{"formula": "SiO2/GaN stack with interfaces on the polar GaN faces", "case": "interstitial H (charge +1; 0.1 Å into the amorphous SiO2 from the interface at the N face (000-1) of GaN; nearest its centre are H at 0.0 Å, N at 1.0 Å and O at 2.3 Å) in a stack", "xc": "PBEsol on HSE06 geometries", "remark": "atoms' shifts narrowly missed their lab check; one small model of the interface", "mean initial-state N 1s core-electron binding energy shift (ΔCEBE) induced by the defect on 2 atoms lying 3.3 Å from its centre, the lower in value of 2 classes at that radius [eV]": 0.23, "defect-induced initial-state N 1s binding-energy shift for one atom 3.3 Å from the defect center (higher-valued of 2 site types at that distance) [eV]": 0.42}
{"formula": "gaseous HiPr-fmd", "case": "name: N,N'-diisopropylformamidine", "xc": "binary-encounter-Bethe (BEB) theory on G0W0 levels//ωB97X-D3(BJ)", "remark": "not checked against measurements", "electron energy at the peak of the ionisation cross section [eV]": 74}
{"formula": "Ti5Si3", "sg": "P63/mcm", "case": "titanium vacancy adjacent to an oxygen interstitial defect, Ti vacancy on the 4d site", "xc": "r²SCAN", "remark": "not checked against measurements; a lower pair with a displaced host atom isn't counted; only metastable, as the same atoms are lower as a pair", "formation energy above that of the most favorable O site, at the Ti-rich extreme where the formation energy of a native defect falls to zero [eV]": 6.51, "formation energy above that of the most favorable O site, at the Si-rich extreme where the formation energy of a native defect falls to zero [eV]": 4.94, "defect formation energy relative to the lowest-energy O site, with chemical potentials halfway between their extremes [eV]": 5.73}
{"formula": "SiHI2_ad on the Si termination of tetragonal MoSi2(112) already bearing Br adatoms at an areal density of 6.5 nm⁻²", "case": "supercell area of 1.24 nm²", "xc": "RPBE//rev-vdW-DF2", "remark": "the same calculation in rev-vdW-DF2 missed its lab check on clean surfaces; the surface itself rearranges; the layer rearranges into a higher form than its reference, and a lower one may exist; an adsorbed state may be short-lived; the layer has a lower arrangement that the search missed", "adsorption energy penalty vs. the clean surface (positive = weaker binding) [eV]": 1.92}
{"formula": "substitutional Sb at a top-layer Al site of the Al-terminated NiAl(100) surface", "xc": "BEEF-vdW on rescaled rev-vdW-DF2 geometries", "remark": "the same calculation in rev-vdW-DF2 missed its lab check on pure metals; the clean slab may be magnetic; run without spin, though it may be magnetic; metastable, as the impurity lies lower away from the site", "substitution energy E_sub with SbH3 gas minus 3/2 H2 as the Sb reservoir and solid Al as the Al reservoir [eV]": -1.59}
{"formula": "alpha-Al2O3", "sg": "R-3c", "case": "Ca on Al's site next to Cl on O's site, charge +2, spin 1, about C1 symmetry, nucleus: Al with 6 O at 1.78 to 2.24 Å, 2.24 Å from the atom with the most spin", "xc": "HSE06", "²⁷Al nuclear quadrupole coupling constant (NQCC) [MHz]": -7.74, "EFG asymmetry parameter η": 0.72, "net spin within the atom's Voronoi cell [electrons]": -0.006, "s contribution to the site's PAW-sphere spin magnetisation [electrons]": -0.002, "p-projected spin magnetization within the atom's PAW sphere [electrons]": -0.004, "d contribution to the site's PAW-sphere spin magnetisation [electrons]": -0.001}
{"formula": "hexagonal BN", "case": "nitrogen-on-boron antisite defect adjacent to a magnesium-for-boron substitution, at the measured lattice, charge +2, spin 1/2, about C1 symmetry, nucleus: N with 3 B at 1.44 to 1.46 Å, 2.41 Å from the atom with the most spin", "xc": "r²SCAN on HSE06 geometries", "e²Qq/h (¹⁴N) [MHz]": 0.30, "net spin within the atom's Voronoi cell [electrons]": 0.050}
{"formula": "tetragonal perovskite BaTiO3", "case": "germanium-for-titanium substitution", "xc": "HSE06", "remark": "the perfect host is probably unstable at 0 K", "ZPL (e⁻ capture at q = +1) [eV]": 2.84, "structural relaxation energy after a defect of charge +1 captures an electron [eV]": 1.35, "mean phonon energy Eph for capture of an electron by the +1 charge state [meV]": 59, "lower limit of the Huang-Rhys parameter for electron capture at q = +1": 23.2, "classical barrier height Eb for radiationless electron capture at defect charge +1 [eV]": 0.41, "luminescence peak if a centre of charge +1 captures an electron radiatively [eV]": 1.48}
{"formula": "adlayer of CHC on Al/Cu-terminated η2-CuAl(001) (axes b < c < a)", "case": "supercell area of 1.23 nm²", "xc": "r²SCAN+rVV10//rev-vdW-DF2", "remark": "not checked against measurements; the surface itself rearranges", "E_f per adsorbate at 4.1 nm⁻² (average, referenced to CH4(g) and H2(g)) [eV]": 4.01, "E_f per adsorbate at 5.7 nm⁻² (average, referenced to CH4(g) and H2(g)) [eV]": 4.03, "E_f per adsorbate at 8.1 nm⁻² (average, referenced to CH4(g) and H2(g)) [eV]": 4.10, "E_f per adsorbate at 9.7 nm⁻² (average, referenced to CH4(g) and H2(g)) [eV]": 4.21, "E_f per adsorbate at 10.6 nm⁻² (average, referenced to CH4(g) and H2(g)) [eV]": 4.29}
{"formula": "Ru(0001) slab with an ordered (2×2) overlayer of O adatoms in threefold hcp positions (¼ monolayer)", "case": "O atom (in C12H9Co2O6; bonded to C; O-C 1.14 Å; one of 2 alike) of reacted dicobalt hexacarbonyl tert-butylacetylene (split into C12H9Co2O6 (on O and Ru) and H (on Ru)), coverage = 0.57/nm2", "xc": "RPBE ΔSCF on r²SCAN+rVV10 geometries", "remark": "its lab check passed, but had no case like this; other products may be lower", "O 1s binding energy (referenced to the Fermi level, calibrated to one measured line) [eV]": 532.47}
{"formula": "the reactant complex of the gas-phase ligand exchange Mo((CH3)3CN)2(N(CH3)2)2 + SiH2Cl2 → Mo((CH3)3CN)2(N(CH3)2)Cl + SiH2ClN(CH3)2", "case": "singlet", "xc": "PW6B95-D3(BJ)//ωB97X-D3(BJ)", "remark": "not checked against measurements", "H − H(separated reactants) at 298 K [kJ mol⁻¹]": -39.5}
{"formula": "V_N defect in the interface region of HfO2 on GaN(0001)", "case": "depth 6.2 Å in GaN, interface 2 = N-polar (000-1) GaN meeting HfO2, 4 Ga nearest neighbours", "xc": "TASK", "remark": "one site in one model; the same calculation in HSE06 missed its lab check", "E(+3/+1) − EV, with EV of GaN [eV]": 0.04, "E(+1/0) − EV, with EV of GaN [eV]": 2.65, "E(0/-1) − EV, with EV of GaN [eV]": 2.65}
{"formula": "GaSb", "sg": "F-43m", "case": "S_Sb at the Sb core of the 30° Shockley partial dislocation, Burgers vector 1/6⟨112⟩, line along ⟨110⟩, glide plane (111), core structure: glide set, with its core atoms paired along the line, one defect per 17.3 Å of line", "xc": "HSE06 on r²SCAN geometries", "remark": "the same calculation in r2SCAN missed its lab check in Si; includes the potential of a charged line, which depends on the cell; an electronic state is unsure", "dislocation binding energy with the Fermi level at the middle of the band gap, positive if attractive, defect charge +1 in the bulk and -1 at the dislocation core [eV]": 0.76}
{"formula": "overall reaction Ni(PF3)4(g) + 2 SiH3N(CH3)2(g) = NiSi2(s) + 2 HN(CH3)2(g) + 4 PF3(g) + 2 H2(g)", "xc": "rev-vdW-DF2", "remark": "this method missed its lab check, putting depositions too far uphill", "ΔEel for the reaction [eV]": 1.01, "reaction Gibbs energy at 200 °C with all gaseous species at partial pressures of 1 bar [eV]": -2.50, "reaction Gibbs energy at 300 °C with all gaseous species at partial pressures of 1 bar [eV]": -3.19, "reaction Gibbs energy at 400 °C with all gaseous species at partial pressures of 1 bar [eV]": -3.87}
{"formula": "TiSi2", "sg": "Fddd", "case": "rhenium-for-titanium substitution", "xc": "optB86b-vdW on r²SCAN geometries", "remark": "not checked against measurements", "dissolution energy of Re with elemental bulk Re and Ti as reference states [eV]": 0.55}
{"formula": "adsorbed (acetylacetonato)aluminum on the (111) facet of Pt", "case": "acac: acetylacetonate", "xc": "r²SCAN+rVV10//rev-vdW-DF2", "remark": "the same calculation in rev-vdW-DF2 missed its lab check", "formation energy relative to Al(s), CH4(g), H2O(g) and H2(g) [eV]": 1.44}